## interstitial H near the interfaces of SiO2 on 4H-SiC(0001) and (000-1), 2.4 Å into the 4H-SiC from interface 2, the C face, (000-1), of 4H-SiC against SiO2, bonded to 1 C + 1 Si at charge +1, bonded to 1 C at charge -1, Fermi level at the VBM of 4H-SiC, against H2 molecules
DFT-r2SCAN results
remark: one site in one model; not checked against measurements
formation energy (charge +1): 0.41 eV
formation energy (charge 0): 0.28 eV
formation energy (charge -1): 1.99 eV

## hydroxylated wurtzite ZnO(0001) (5.6 bridging OH/nm²) with 5.5 OH/nm² exchanged for Br, removal of one surface atom as ZnBr2(g), 1.08 nm² surface cell
r²SCAN+rVV10 results
remark: not checked against measurements; an upper bound; the polar slab has an unscreened field
removal energy (at the easiest site found, with any ligands taken from the surface): 3.88 eV

## clean W(110), ordered monolayer of the carboxylic acid C9H18O2 (R-COOH → RCOO* + ½ H2, R = octyl), packing density 4.04 molecules/nm², 2 per supercell
optB88-vdW on rev-vdW-DF2 geometries results
remark: not checked against measurements; a carboxylate has bent over, and binds through its carbon too
reaction energy per molecule (from the uncoated surface and the gas, negative if favourable): -3.02 eV

## OH-terminated amorphous SiO2 (4.1 OH nm⁻²), reaction [C4H10O3P]* + Mo(cht)(CO)3 → [C4H10O3P]Mo(cht)(CO)2* + CO (Mo(cht)(CO)3 = tricarbonyl(cycloheptatriene)molybdenum) at a full inhibitor layer of butylphosphonic acid (bound by BuPO3H2 + OH* → PC4H10O3* + H2O; 3.4 per nm²), less one molecule per cell,, 1.45 nm² supercell
rev-vdW-DF2//r²SCAN+rVV10 results
remark: not checked against measurements; one patch of a glass that a learned potential made; the slab has a lower form
reaction energy (from the separated reactants to the adsorbed products): 0.47 eV

## surface reaction PFO_ads → PF_ads + O_ads on single-crystal Ru(0001)
rev-vdW-DF2 results
O-P distance in the transition state (breaking bond): 2.04 Å
magnitude of the transition state's imaginary frequency (rigid slab): 351 cm-1
net Bader charge on the adsorbate in the transition state: -0.67 e
zero-point correction to the forward barrier: -0.04 eV

## amorphous SiOCN with 11% H (modelled as Si40O40N18C10H14), one He atom
transition-state theory on rev-vdW-DF2 on r²SCAN+rVV10 geometries results
remark: not checked against measurements; the glass is a bond-switching model; uncertain by an order of magnitude or more; a real film may be far more permeable
log10 of the permeability in mol/(m s Pa) (dilute gas, 25 °C, median over 5 cells): -17.8
log10 of the permeability in mol/(m s Pa) (dilute gas, 200 °C, median over 5 cells): -16.1
log10 of the permeability in mol/(m s Pa) (dilute gas, 400 °C, median over 5 cells): -15.2

## gas-phase reaction CH3C(CH3)2CH3 → CH3C(CH2)(CH3)CH3 + H
CCSD(T)//PBE0-D3(BJ) results
remark: not checked against measurements
reaction enthalpy at 298 K: 427.9 kJ/mol

## 2H-WSe2 (space group P63/mmc), H on Se's site
DFT-HSE06 results
distance from the H atom to its nearest neighbour, W (charge 0): 2.03 Å
displacement of the H atom from the lattice site (charge 0): 0.74 Å
distance from the H atom to its nearest neighbour, W (charge -1): 2.04 Å
displacement of the H atom from the lattice site (charge -1): 0.77 Å